{"compound": "ScZr2Sb2", "space_group": "P4/mbm, #127", "method": "r²SCAN", "formation energy [eV/atom]": -0.81}
{"compound": "Ba3Pt2Ag3", "space_group": "Cmcm", "method": "r²SCAN", "formation energy [eV/atom]": -0.51}
{"compound": "Ti3Mn8Ga", "space_group": "Cm, #8", "method": "r²SCAN", "formation energy [eV/atom]": -0.10}
{"compound": "C13H17N3O", "space_group": "Cc, #9", "method": "r²SCAN+rVV10", "formation energy [eV/atom]": -0.05}